hydroxylated m-HfO2(001) with 7.6 bridging OH per nm², reaction O-H* + O-AlMe(OiPr)* → (O)2Al(OiPr)* + CH4 (later ligand exchange; following O-H* + AlMe2(OiPr) → O-AlMe(OiPr)* + CH4; the grafted Al is bonded to two O and one OH of the surface), 1.06 nm² cell by r2SCAN+rVV10 (remark: charges from the smooth valence density) -> Bader charge of the reacting O atom at the transition state -1.37 e, Bader charge of the reacting H atom at the transition state 0.43 e, Bader charge of the reacting Al atom at the transition state 2.47 e, Bader charge of the reacting C atom at the transition state -0.58 e